crystal & symmetry & case & experiment & functional & remark & result \\
\hline
cubic perovskite YRh$_3$B & - & (110) in-plane biaxial strain of +3% & - & DFT (r2SCAN) & - & density ρ 8.972 g/cm³; mean NN distance 2.266 Å; minimum first-shell coordination distance d$_{min}$ of B 2.097 Å; d$_{max}$ from B to its first coordination shell 2.152 Å; strain along the (110) plane normal -2.343 % \\
cubic TiNbRh$_4$ & F$\bar{4}$3m & - & - & DFT (PBEsol) & - & density ρ 10.13 g/cm³; mean NN distance 2.661 Å; lattice parameter a 7.127 Å; ⟨d⟩ from the Rh site to its 6 NNs 2.520 Å \\
TeO3 & R-3c & - & density = 5.1 g/cm³ & DFT (PBE) & - & density ρ 5.988 g/cm³ \\
tetragonal Ca$_2$FeTaO$_6$ & I4/m & - & - & DFT (PBE) & not the ground state & density ρ 5.658 g/cm³; mean NN distance 2.084 Å; lattice parameter a 5.518 Å; c lattice constant 7.961 Å; ⟨d⟩ from the Fe site to its 6 NNs 2.025 Å \\
tetragonal AlBP$_2$ & P$\bar{4}$m2 & - & - & DFT (PBEsol) & - & density ρ 2.638 g/cm³; mean NN distance 2.110 Å; lattice parameter a 3.469 Å; c lattice constant 5.217 Å; ⟨d⟩ from the Al site to its 4 NNs 2.313 Å \\
monoclinic S & C2/m & - & S (rhombic α, Fddd): density = 2.07 g/cm³ (293 K) & DFT (PBE) & - & density ρ 2.619 g/cm³; mean NN distance 2.265 Å; lattice parameter a 7.224 Å; lattice constant b 3.573 Å; c lattice constant 4.856 Å; conventional unit-cell parameter β 103.3 deg \\
trigonal Ge$_6$O & P$\bar{3}$1m & - & - & rev-vdW-DF2 & - & density ρ 6.034 g/cm³; mean NN distance 2.328 Å; lattice parameter a 5.527 Å; c lattice constant 4.700 Å; Ge-site bond distance averaged over the first neighbor shell 2.328 Å \\
Sc3B5N8 & P3m1 & - & - & PBE+D3(BJ) & - & density ρ 3.150 g/cm³; mean NN distance 1.756 Å; lattice parameter a 2.670 Å; c lattice constant 25.69 Å; Sc-site bond distance averaged over the first neighbor shell 2.099 Å \\
tetragonal YSi$_2$VO$_8$ & I$\bar{4}$m2 & - & - & DFT (PBE) & - & density ρ 4.112 g/cm³; mean NN distance 1.724 Å; lattice parameter a 6.650 Å; c lattice constant 5.917 Å; ⟨d⟩ from the Y site to its 8 NNs 2.279 Å \\
cubic MnTe & Fm$\bar{3}$m & - & MnTe (hexagonal, P63/mmc): density = 6 g/cm³ (298 K) & DFT (PBEsol) & not the ground state & density ρ 6.955 g/cm³; mean NN distance 2.793 Å; lattice parameter a 5.586 Å; ⟨d⟩ from the Mn site to its 6 NNs 2.793 Å \\
orthorhombic ScB$_7$N$_8$ & Cmm2 & - & - & rev-vdW-DF2 & - & density ρ 2.687 g/cm³; mean NN distance 1.487 Å; lattice parameter a 5.333 Å; lattice constant b 11.85 Å; c lattice constant 4.550 Å; ⟨d⟩ from the Sc site to its 3 NNs 1.857 Å \\
orthorhombic TaRuIrCo & Pmmm & - & - & DFT (r2SCAN) & - & density ρ 16.03 g/cm³; mean NN distance 2.677 Å; lattice parameter a 3.768 Å; lattice constant b 3.803 Å; c lattice constant 3.854 Å; ⟨d⟩ from the Ta site to its 12 NNs 2.693 Å \\